DFT results

Q: What does HSE06 on r2SCAN geometries give for an O atom (bonded to 1 Ga and 2 Zn at 1.84 to 1.96 Å) in amorphous InGaZnO₄ with a low mass density of 5.53 g cm⁻³ (defect-free, quenched sample 1) (remark: such values missed their lab check; a learned potential made the glass)?
A: The electric quadrupole coupling constant C_Q of the O-17 nucleus is 4.40 MHz.